Computed values

rhombohedral Co2 Ni1 O24 P6 Ti3 (space group R3, rhombohedral); HSE; computed band gap: 3.59 eV
trigonal Ca1 Cs3 Cu2 F9 (space group P-3m1, trigonal); r²SCAN; magnetisation: 0.098 T; spin polarisation at Fermi level: -100 %
trigonal Fe1 O9 Sn2 Sr3 (space group P-3m1, trigonal); r2SCAN+U; plasma frequency: 1.43 eV; rms Fermi velocity: 3.89 ×10⁵ m/s; resistivity times mean free path: 95.9 ×10⁻¹⁶ Ω m²; lowest plasma frequency: 0.91 eV; highest plasma frequency: 1.63 eV; resistivity times mean free path along best axis: 74.2 ×10⁻¹⁶ Ω m²
tetragonal Ga4 Pt3 Y1 (space group P4/mmm, tetragonal); r²SCAN; states at the Fermi level: 0.44 per eV per atom